Simulation summary

At the r2SCAN+rVV10 level, a cubic HfRu(111)/hexagonal TlInS2(0001) junction shows a shortest film–substrate distance of 2.53 Å and an interfacial dipole energy of 1.05 eV.
According to r2SCAN+rVV10, an orthorhombic Cu2SnTe3(010)/orthorhombic YCuS2(001) junction has a shortest film–substrate distance of 2.31 Å and an interfacial dipole energy of 0.0315 eV.
According to r2SCAN+rVV10, a hexagonal La(0001)/trigonal BaMg2P2(0001) junction has a shortest film–substrate distance of 3.09 Å and an interfacial dipole energy of 0.647 eV.
At the r2SCAN+rVV10 level, a face-centered cubic Ag(111)/cubic Mg2Sn(111) junction shows a shortest film–substrate distance of 2.72 Å and an interfacial dipole energy of 1.52 eV.
At the r2SCAN+rVV10 level, an orthorhombic NiSi(001)/hexagonal Na3P(0001) junction shows a shortest film–substrate distance of 2.30 Å and an interfacial dipole energy of 2.84 eV.
According to r2SCAN+rVV10, a hexagonal Ho(10-11)/cubic ScPtSb(110) junction has a shortest film–substrate distance of 2.80 Å and an interfacial dipole energy of -0.620 eV.
According to r2SCAN+rVV10, a cubic ZrMo2(110)/monoclinic Cu2SnS3(010) junction has a shortest film–substrate distance of 2.32 Å and an interfacial dipole energy of -1.02 eV.
According to r2SCAN+rVV10, a tetragonal WB(001)/cubic La2O3(110) junction has a shortest film–substrate distance of 1.90 Å and an interfacial dipole energy of 2.51 eV.
According to r2SCAN+rVV10, a face-centered cubic Au(111)/cubic RbH(100) junction has a shortest film–substrate distance of 1.66 Å and an interfacial dipole energy of 3.20 eV.
According to r2SCAN+rVV10, a hexagonal NbSe2(0001)/monoclinic ZnV2O6(201) junction has a shortest film–substrate distance of 2.95 Å and an interfacial dipole energy of -0.405 eV.
At the r2SCAN+rVV10 level, an orthorhombic PdSi(111)/monoclinic V2O5(001) junction shows a shortest film–substrate distance of 1.63 Å and an interfacial dipole energy of -2.35 eV.
According to r2SCAN+rVV10, a face-centered cubic Pt(110)/cubic PbTiO3(110) junction, fit 4 has a shortest film–substrate distance of 2.04 Å and an interfacial dipole energy of 1.89 eV.
According to r2SCAN+rVV10, a hexagonal Hf5Al3N(10-10)/rhombohedral CaSnF6(01-12) junction has a shortest film–substrate distance of 1.78 Å and an interfacial dipole energy of -1.01 eV.
At the r2SCAN+rVV10 level, a fcc Ni(111)/rhombohedral ZnGeO3(0001) junction shows a shortest film–substrate distance of 2.51 Å and an interfacial dipole energy of 0.222 eV.
According to r2SCAN+rVV10, Fm-3m Pd(100) on F-43m BN(110) has a shortest film–substrate distance of 2.09 Å and an interfacial dipole energy of -0.153 eV.
At the r2SCAN+rVV10 level, Pnma TlAgTe(100) on P3221 SiO2(10-10) shows a shortest film–substrate distance of 2.37 Å.
At the r2SCAN+rVV10 level, a hexagonal Ta2AlC(0001)/hexagonal MoSe2(0001) junction shows a shortest film–substrate distance of 2.63 Å and an interfacial dipole energy of 0.689 eV.
At the r2SCAN+rVV10 level, a B35 CoSn(0001)/cubic InSb(111)A junction shows a shortest film–substrate distance of 2.52 Å and an interfacial dipole energy of 0.754 eV.
At the r2SCAN+rVV10 level, a body-centered cubic Nb(110)/tetragonal BaTiO3(110) junction shows a shortest film–substrate distance of 2.09 Å and an interfacial dipole energy of 1.07 eV.
At the r2SCAN+rVV10 level, a tetragonal MoSi2(001)/tetragonal MnF2(100) junction shows a shortest film–substrate distance of 1.65 Å and an interfacial dipole energy of -0.510 eV.
According to r2SCAN+rVV10, a fcc Cu(100)/γ-Sr2GeSe4(010) junction has a shortest film–substrate distance of 2.44 Å and an interfacial dipole energy of 1.68 eV.
At the r2SCAN+rVV10 level, Fm-3m Ca(111) on R-3m KErS2(0001) shows a shortest film–substrate distance of 4.32 Å and an interfacial dipole energy of 1.04 eV.
At the r2SCAN+rVV10 level, a B2 LiTl(110)/cubic BeS(110) junction shows a shortest film–substrate distance of 2.32 Å and an interfacial dipole energy of -0.993 eV.
According to r2SCAN+rVV10, a hexagonal NbN(10-10)/cubic IrP3(100) junction has a shortest film–substrate distance of 1.70 Å and an interfacial dipole energy of 0.691 eV.
According to r2SCAN+rVV10, a hexagonal Zr(0001)/α-GaGeTe(0001) junction, fit 2 has a shortest film–substrate distance of 2.84 Å and an interfacial dipole energy of -0.152 eV.
At the r2SCAN+rVV10 level, an orthorhombic ScGe(111)/rhombohedral MoS2(0001) junction, fit 2 shows a shortest film–substrate distance of 2.68 Å and an interfacial dipole energy of -0.531 eV.
At the r2SCAN+rVV10 level, a B32 LiGa(111)/orthorhombic Ag2BaSnSe4(100) junction shows a shortest film–substrate distance of 2.44 Å and an interfacial dipole energy of -1.68 eV.
According to r2SCAN+rVV10, a hexagonal Zr5Ge3(10-10)/tetragonal SnO(001) junction has a shortest film–substrate distance of 2.95 Å and an interfacial dipole energy of -0.264 eV.
At the r2SCAN+rVV10 level, a cubic LaPd3(110)/cubic La2O3(110) junction shows a shortest film–substrate distance of 2.36 Å and an interfacial dipole energy of 1.39 eV.
According to r2SCAN+rVV10, a cubic HfW2(100)/trigonal CaI2(0001) junction has a shortest film–substrate distance of 2.87 Å and an interfacial dipole energy of 0.910 eV.
At the r2SCAN+rVV10 level, P6/mmm YGa2(10-11) on F-43m BAs(110) shows a shortest film–substrate distance of 2.14 Å and an interfacial dipole energy of -0.962 eV.
At the r2SCAN+rVV10 level, a tetragonal FeNi(100)/orthorhombic MoO3(100) junction shows a shortest film–substrate distance of 1.89 Å and an interfacial dipole energy of -2.60 eV.